Calculated properties

monoclinic yttrium aluminum germanide Y₃Al₂Ge₄ [C2/m]
functional: r2SCAN meta-GGA
electrons per atom (filled shells, Ge 4p): 3.1
band centre from the Fermi level (filled shells, Ge 4p): -2.95 eV

Yb3Ni [Pnma]
functional: r2SCAN meta-GGA
electrons per atom (filled shells, Yb 5d): 1.7
band centre from the Fermi level (filled shells, Yb 5d): -1.67 eV
electrons per atom (filled shells, Yb 4f): 13.7
band centre from the Fermi level (filled shells, Yb 4f): -0.32 eV
electrons per atom (filled shells, Ni 3d): 8.9
band centre from the Fermi level (filled shells, Ni 3d): -1.81 eV

trigonal potassium sodium hydride K₂NaH₃ [P3̄m1]
functional: r2SCAN meta-GGA
electrons per atom (filled shells, K 3p): 6.0
band centre from the valence band top (filled shells, K 3p): -12.89 eV
electrons per atom (filled shells, H 1s): 1.6
band centre from the valence band top (filled shells, H 1s): -0.44 eV

Ba3CaZn2 [P4/mmm]
functional: r2SCAN meta-GGA
electrons per atom (filled shells, Ba 5p): 6.0
band centre from the Fermi level (filled shells, Ba 5p): -14.20 eV
electrons per atom (filled shells, Zn 3d): 10
band centre from the Fermi level (filled shells, Zn 3d): -7.15 eV